interstitial N$_2$ in a-InGaZnO$_4$ (q = 0, N$_2$ molecule with no N–metal bonds) was studied in r2SCAN (remark: a learned potential made the glass), where its N-N bond length equals 1.093 Å, its highest harmonic wavenumber of the defect's atoms, with the host held equals 2396 cm-1 and its mean Bader charge of that N equals -0.04 e.